DFT results

With r2SCAN+D4, we obtain for HfCl (hafnium chloride) (R-3m, #166) a bulk elastic modulus of 41 GPa.

With a thermal average over PBEsol's bands (fitted to HSE06's, with spin-orbit coupling), we obtain for CuAl5Te8 (copper aluminum telluride) (P-42m, #111) a hole conductivity effective mass (HSE06 bands) of 0.864 m₀.

With HSE06 hybrid DFT, we obtain for RbAgCl4 (C2/c) a theoretical energy band gap of 2.22 eV.

With r2SCAN meta-GGA, we obtain for Bi2MgO6 (P42/mnm) a ρ of 7.81 g/cc, an energy above the convex hull of competing phases of 14 meV per atom and an E_coh of 3.98 eV atom⁻¹.

Calculations on Ga2SeSi (I-42d, #122) with r2SCAN meta-GGA yield a formation energy per atom of -0.31 eV atom⁻¹.

Calculations on FeLaO6RuSr (Pc, #7) with r2SCAN meta-GGA yield a formation energy per atom of -2.42 eV atom⁻¹.

With r2SCAN+rVV10, we obtain for LuOBr (P4/nmm) a maximum over directions of the lattice thermal conductivity (LTC) at room temperature using r²SCAN with a dispersion correction of 7.78 W m-1 K-1.

Calculations on NaZn2GaTe4 (I-42m) with r2SCAN meta-GGA yield an a-axis lattice thermal conductivity at room temperature (r2SCAN, phonon BTE) of 2.24 W m-1 K-1, a b-axis κl at room temperature obtained by solving the BTE with the r²SCAN functional of 2.24 W m-1 K-1, a lattice thermal conductivity along the c axis at room temperature (BTE, r2SCAN) of 1.93 W m-1 K-1, a Λ50 at room temperature (phonon BTE, r2SCAN) of 23.8 nm, a lattice contribution to the thermal conductivity at room temperature (directional average, single isotope per element, r2SCAN + BTE) of 2.16 W m-1 K-1 and a four-phonon scattering fraction for heat-carrying modes at room temperature from the Boltzmann transport equation with r2SCAN of 18.0 %.

Calculations on CdSn2As2 (cadmium tin arsenide) (R-3m, #166) with r2SCAN meta-GGA yield a net spin moment of 0.00 μB per atom.

With BSE on r2SCAN, we obtain for coesite (O2Si) a linear dichroism at the O 1s absorption edge of 1.42 Mb and an energy of the first O K-edge peak below the conduction band minimum (BSE) of 0.0 eV.

With the Boltzmann equation for a metal (r2SCAN, scaled by Ziman's formula, with PBEsol's spin-orbit correction), we obtain for the Li-Au-Bi compound LiAuBi (F-43m, #216) a ρph(77 K) from Ziman's formula (r2SCAN, with any SOC correction) of 4.45 μΩ cm.

Calculations on AsIn2Sb (P-4m2, #115) with r2SCAN+rVV10 yield a spectral width of the hyperbolic region of 0.00 eV, a CIELAB chroma of 2, a lightness L* of 68, a CIELAB red–green component of 1, a colour coordinate b* of 1 and a solar absorptivity of a planar surface of 62 %.